[r2SCAN] GeS₂ [P4₂/mnm, #136]: density = 3.755 g/cm^3, average nearest-neighbor distance = 2.326 Å, unit-cell parameter a = 5.935 Å, cell length c = 3.433 Å, ⟨d_NN⟩ (S site, 3-fold coordination) = 2.426 Å; vs experiment: GeS2 (orthorhombic, Fdd2): density = 2.94 g/cm³ (287 K)